Computed values

Crystal  System  Theory  Remark  Bader charge of the molecule [e]  Bond length in the molecule [Å]  Largest displacement of an atom of the glass [Å]  Strain energy of the glass [eV]
WO3 (amorphous)  one N2 molecule, at the saddle point of the hop through one cell's limiting aperture, centered 3.34 Å from the closest atom of the undeformed glass, nearest contact N–O 3.12 Å  r2SCAN+rVV10  a learned potential made the glass; its cells are open ones, with large voids; the gas only turns or shifts at the saddle; the barrier is only a lower bound for its path; a lower path may be missing  0.00  1.112  0.03  0.00
TiSi2O6 (amorphous)  one HCl molecule, at one cell's bottleneck, in a ring of 3 Ti, 3 Si and 6 O atoms, centred 2.05 Å from the nearest atom of the undisturbed glass, closest contact H to O 2.16 Å, at the transition state  r2SCAN+rVV10  a learned potential made the glass; for the intact gas, which may also react with the glass  0.00  1.285  0.64  0.86